With rev-vdW-DF2, we obtain for the sublimation Ti2(OiPr)4Cl4(s) → Ti2(OiPr)4Cl4(g) (molecular crystal, space group P21/c, 2 formula units per primitive cell) (remark: this method missed its lab check on differences between like compounds; this functional's sublimation energies depend on the pseudopotentials) a static sublimation energy (no vibrations) of 140.8 kJ/mol, a sublimation enthalpy at 298 K of 136.8 kJ/mol, an energy to separate the crystal into unrelaxed molecules of 143.8 kJ/mol and an energy change of a free molecule on relaxing from its shape in the crystal of -3.0 kJ/mol. With r²SCAN+rVV10//rev-vdW-DF2, we obtain for solid Ga(PMe3)Cl3 (molecular crystal, space group P21/m, 2 formula units per primitive cell, hypothetical packing copied from the Al analogue) (remark: the same calculation in rev-vdW-DF2 missed its lab check on differences between like compounds) a static sublimation energy (no vibrations) of 123.1 kJ/mol and a sublimation enthalpy at 298 K of 118.4 kJ/mol. With r²SCAN-D4//rev-vdW-DF2, we obtain for the solid phase of W(C6H6)(CO)3 (molecular crystal, space group P21/m, 2 formula units per primitive cell) (remark: the same calculation in rev-vdW-DF2 missed its lab check on differences between like compounds) a static sublimation energy (no vibrations) of 111.0 kJ/mol, a sublimation enthalpy at 298 K of 103.9 kJ/mol and a D4 dispersion part of the static sublimation energy of 49.0 kJ/mol. Calculations on the sublimation 1/2 In2(C6H9F3NO)2(Me)4(s) → InC8F3H15NO(g) (C6H9F3NO has SMILES CC(C)(C)N=C([O-])C(F)(F)F) (molecular crystal, space group P21/c, 2 formula units per primitive cell, hypothetical packing copied from the Al analogue, an ordered model of a disordered crystal) with r²SCAN-D4//rev-vdW-DF2 (remark: the same calculation in rev-vdW-DF2 missed its lab check on differences between like compounds) yield a static sublimation energy (no vibrations) of 104.9 kJ/mol and a sublimation enthalpy at 298 K (estimated as the static energy minus 2RT) of 99.9 kJ/mol.